Computed values

With r²SCAN+rVV10 shifted to the HSE06 gap, we obtain for Ba₂Sr₂Sb₃ [#12] a refractive index in the long-wavelength limit of 2.95, an ε_inf of 8.71, an index of refraction at 589 nm of 3.60, a long-wavelength birefringence of 0.285, a Δn(589 nm) of 0.145 and a direct absorption onset at α = 1 μm⁻¹ of 1.31 eV.